First-principles data

Q: What does r²SCAN+rVV10 give for NbI3 (C2/c)?
A: The elastic shear modulus is 10.0 GPa, the Young's modulus E is 24.2 GPa, the Poisson ratio (ν) is 0.21, the density ρ is 5.41 g/cc, the bulk modulus of elasticity is 13.4 GPa and the universal anisotropy index A^U is 0.27.

Task: estimate the r²SCAN + spin-orbit coupling result for Mn2Pd9Al (P4/mmm).
Answer: anisotropy constant K -0.12 MJ/m³ and MAE -0.065 meV per magnetic atom

Task: estimate the r²SCAN + spin-orbit coupling result for conduction-band electrons in monoclinic Ca4SiN4 (P21/c, no. 14).
Answer: S at carrier concentration 1e+21 cm⁻³ and T = 900 K -51 μV/K

Task: estimate the r2SCAN result for orthorhombic Y5In2Bi2 (Cmce, no. 64).
Answer: magnon stiffness 855 meV Å² and exchange stiffness 1.2 pJ/m

Task: estimate the r²SCAN+rVV10 shifted to the HSE06 gap result for triclinic C14H15Cl2N3Zn (P-1, no. 2).
Answer: α at 589 nm (direct transitions only) 13 per μm

Q: What does r2SCAN give for Sc4FeGa3 (P4/mmm)?
A: The elastic modulus c12 is 65.5 GPa and the elastic modulus c44 is 58.0 GPa.

Q: What does r2SCAN give for the 193Ir Mössbauer spectrum of CoIr (Pnma)?
A: The Ir quadrupole splitting is 0.45 mm/s, the Vzz at the Ir nucleus is 2.88 ×10²¹ V/m² and the asymmetry parameter η of the Ir EFG tensor is 0.14.

Q: What does r2SCAN give for KRa4F10 (I4/m)?
A: The magnon stiffness is 415 meV Å² and the exchange stiffness is 0.52 pJ/m.

Task: estimate the r²SCAN+rVV10 result for ZnSiAs2(110) (I-42d) on SiGe(110) (F-43m).
Answer: interface dipole barrier -0.18 eV

Task: estimate the r²SCAN+rVV10 shifted to the HSE06 gap result for monoclinic BaSe2 (C2/m, no. 12).
Answer: α at 589 nm (direct transitions only) 19 per μm

Q: What does r2SCAN give for the 193Ir Mössbauer spectrum of tetragonal WNi2Ir (I-4m2, no. 119)?
A: The Ir quadrupole splitting is -1.20 mm/s, the Vzz at the Ir nucleus is -7.80 ×10²¹ V/m² and the asymmetry parameter η of the Ir EFG tensor is 0.00.

Q: What does r2SCAN give for CuAu4Al2 (R-3m)?
A: The bandwidth of hyperbolic dispersion is 0.00 eV.